At the DFT-HSE06 level, a (010)-oriented surface of Y-Pt-Ga compound Y₂PtGa₂ in C2/m (6.4 Å film) (remark: doubtful: it includes the strain energy of another functional's geometry) shows a surface energy per unit area of 1.6 J m-2.